MoSnO2 [C2/m]
functional: LDA
remark: doubtful: the run may have ended in a false, metastable or unconverged electronic or spin state
density of states N(E) averaged over approximately E_F ± 0.4 eV: 0.800 states/eV per atom
largest single-site spin moment (m_max): 0.000 μB

BiSbO4 [No. 36]
functional: PBEsol
lowest q = 0 optical phonon frequency ν_opt (minus sign if imaginary): 53.79 cm-1
average electronic part of the relative permittivity: 5.633
orientationally averaged refractive index in the long-wavelength limit: 2.373

TiMo2Sb [No. 40]
functional: PBEsol
Debye characteristic temperature from elastic data: 442.4 K

Na2Ca2AsP [No. 115]
functional: r2SCAN
lattice parameter a: 4.835 angstrom
cell length c: 6.840 angstrom
volumetric mass density: 2.410 g/cc
mean NN distance: 2.948 angstrom
average bond length from Na to its 4 closest atoms: 2.961 angstrom

NaAuCdSiS2Se2 [No. 1]
functional: r2SCAN
m_e*: 0.30 m0

BaCuInSi2 [No. 119]
functional: PBEsol
theoretical energy band gap: 0.00 eV

AgCuAl4 [No. 124]
functional: PBEsol
density of states N(E) averaged over approximately E_F ± 0.4 eV: 0.318 states/eV per atom

Ba2Mg2P2O [No. 139]
functional: HSE06
theoretical min. direct gap: 1.118 eV